compound, symmetry, case, theory, average Mössbauer isomer shift (IS) referenced to CaSnO3 or SnO2 [mm/s]
monoclinic intermetallic Y2MnSn2, C2/m, 119Sn Mössbauer effect, r2SCAN, 1.77
CsSn5Cl11, C2/m, 119Sn Mössbauer spectrum, r²SCAN+rVV10, 4.12
ScPd2Sn2, Pmmn, 119Sn Mössbauer spectrum, r2SCAN, 1.86
beta-Sn2P2O7, -, 119Sn Mössbauer effect, r2SCAN, 3.59
monoclinic rubidium tin chloride (RbSn3Cl7), C2/m, 119Sn Mössbauer effect, r²SCAN+rVV10, 4.36
BaAuSn4, Cmcm, 119Sn Mössbauer spectrum, r2SCAN, 2.48
hexagonal intermetallic ZrTi6Sn6, P6/mmm, 119Sn Mössbauer effect, r2SCAN, 1.86
orthorhombic intermetallic SmRh2Sn4, Pnma, 119Sn Mössbauer effect, r2SCAN, 1.84
RbSnF3, P21/c, 119Sn Mössbauer spectrum, r2SCAN, 3.00
orthorhombic ordered Zr2.5Ti2.5Sn3, Amm2, 119Sn Mössbauer effect, r2SCAN, 1.66
rhombohedral intermetallic Mn5Ni8Sn3, R-3m, 119Sn Mössbauer effect, r2SCAN, 1.27
monoclinic intermetallic Ca2IrSn2, C2/m, 119Sn Mössbauer effect, r2SCAN, 1.86
tetragonal intermetallic Ba2NiPt3Sn4, P-4m2, 119Sn Mössbauer effect, r2SCAN, 1.82
Y3Cu4Sn4, Immm, 119Sn Mössbauer spectrum, r2SCAN, 1.67
triclinic intermetallic Ag2InSn2, P-1, 119Sn Mössbauer effect, r2SCAN, 2.51
tetragonal intermetallic SrRuSn3, I4mm, 119Sn Mössbauer effect, r2SCAN, 2.12